Calculated properties

compound, symmetry, method, c44 [GPa], Poisson's ratio νH in the Hill approximation, polycrystalline longitudinal sound velocity [km s⁻¹], transverse acoustic velocity vT in polycrystalline form [km s⁻¹], Debye temperature (elastic) [K]
TiRh8, I4/mmm, PET-OMat-S (machine-learned potential), 159.0, 0.273, 5.905, 3.300, 451.9
AgSc6Te2, P-62m, PET-OMat-S (machine-learned potential), 49.36, 0.295, 4.746, 2.557, 299.4